1. CrW<sub>4</sub>Ta<sub>5</sub> [P4/mmm]: DFT (r2SCAN) avg. Bader charge (Ta) 0.62 e, avg. Bader charge (W) -0.73 e, avg. Bader charge (Cr) -0.21 e
2. C12H8AgN3O5 [#2]: r2SCAN+rVV10 avg. Bader charge (Ag) 0.71 e, avg. Bader charge (C) 0.29 e, avg. Bader charge (O) -0.82 e, avg. Bader charge (N) -0.55 e, avg. Bader charge (H) 0.19 e
3. C2H8Br3CuNO [P-1]: r2SCAN+rVV10 avg. Bader charge (N) -1.14 e, avg. Bader charge (H) 0.29 e, avg. Bader charge (Cu) 0.84 e, avg. Bader charge (C) 0.39 e, avg. Bader charge (O) -1.18 e, avg. Bader charge (Br) -0.53 e
4. GaCo<sub>6</sub>Fe<sub>5</sub> [Immm]: DFT (r2SCAN) avg. Bader charge (Fe) 0.29 e, avg. Bader charge (Co) -0.27 e, avg. Bader charge (Ga) 0.15 e
5. Ce2H2I3Cl [P3m1]: r2SCAN+rVV10 avg. Bader charge (Ce) 1.83 e, avg. Bader charge (H) -0.60 e, avg. Bader charge (I) -0.58 e, avg. Bader charge (Cl) -0.72 e
6. Ba2PdPaO6 [P4/mmm]: DFT (r2SCAN) avg. Bader charge (Ba) 1.58 e, avg. Bader charge (Pd) 1.18 e, avg. Bader charge (Pa) 2.92 e, avg. Bader charge (O) -1.21 e
7. IrRuScSi [F-43m]: DFT (r2SCAN) avg. Bader charge (Sc) 1.52 e, avg. Bader charge (Ru) -0.64 e, avg. Bader charge (Ir) -1.37 e, avg. Bader charge (Si) 0.48 e
8. Ag<sub>2</sub>Nb<sub>4</sub>O<sub>19</sub>Se<sub>4</sub> [P-1]: DFT (r2SCAN) avg. Bader charge (Ag) 0.75 e, avg. Bader charge (Nb) 2.90 e, avg. Bader charge (Se) 2.14 e, avg. Bader charge (O) -1.14 e